Calculated properties

r2SCAN+U predicts that zeta-V₂O₅ in #12 (temperature: 300) has a share of the heat-carrying phonons' scattering that is by four-phonon collisions at 300 K by the Boltzmann equation in r2SCAN+U of 13.8 % and a free path beyond which half of the heat is carried at 300 K by the Boltzmann equation in r2SCAN+U of 28.1 nm.

r2SCAN gives a (102)-oriented surface of orthorhombic HfO₂ in #62 a surface energy of 0.95 J/m².

r2SCAN+rVV10 predicts that tetragonal AlZrTe in #129 has a net magnetic moment of 0.00 μB per atom.

PBEsol predicts that tetragonal NaBa₄Be₂Ti₂B₆O₁₈Cl₃ in #102 has a volume of 14.2 Å³ per atom.

r2SCAN gives the (211) surface of NbV2Si in P42/mmc a work function of 3.94 eV.

r2SCAN gives tetragonal ScZrNb₁₃ in #107 a volume of 18.8 Å³ per atom.

r2SCAN+DMFT at 600 K with a fixed double counting predicts that Heusler ScCo₂Sn (double counting: fixed, bands: r2scan, kelvin: 600) has a resistivity's change with a tenth of the assumed scattering rate of 52 %.

r2SCAN gives tetragonal BaRu₂Sb₂ in #139 a shear modulus of 35 GPa and a Young's modulus of 88 GPa.

r2SCAN gives spinel LiTi₂O₄ a resistivity times mean free path of 27.5 10⁻¹⁶ Ω m², a resistivity times mean free path, along the best axis of 27.5 10⁻¹⁶ Ω m², a resistivity times mean free path, along the worst axis of 27.5 10⁻¹⁶ Ω m² and a spin polarisation of the current, negative for the minority spin of 7 %.

r2SCAN+rVV10 predicts that B4 MgSe has a shear modulus of 17 GPa and a Young's modulus of 45 GPa.

PBEsol gives tetragonal Mg₄NiGe in #125 a shear modulus of 34 GPa and a Young's modulus of 87 GPa.

r2SCAN+rVV10 gives KGaTe2 in I4/mcm a formation energy of -0.84 eV per atom.